Simulation summary

We ran r²SCAN+rVV10 on an In(101) contact to ML h-BN and found that its unrelaxed work of adhesion is 0.283 J/m², its equilibrium interlayer distance d_eq is 3.654 angstrom, its work function Φ of the contact is 3.919 eV and its VL shift on addition of the two-dimensional layer is -0.380 eV.
We ran r²SCAN+rVV10 on a hexagonal MoS2(0001)/tetragonal MgF2(101) stack and found that its W_sep is 0.29 J/m², its shortest distance across the interface is 2.98 angstrom and its interfacial dipole energy is -0.06 eV.
When orthorhombic MoO3(100) with an orthorhombic P(010) overlayer is calculated with r²SCAN+rVV10 with HSE06 band edges, the valence band offset ΔE_v (positive if lower in MoO3) is 3.03 eV and the conduction band offset ΔE_c (positive if lower in MoO3) is 0.21 eV.
We ran r²SCAN+rVV10 with HSE06 band edges on tetragonal CuGaS2(110) with an orthorhombic Ca2Ge(011) overlayer and found that its valence band offset ΔE_v (positive if lower in CuGaS2) is 1.65 eV and its conduction band offset ΔE_c (positive if lower in CuGaS2) is 0.16 eV.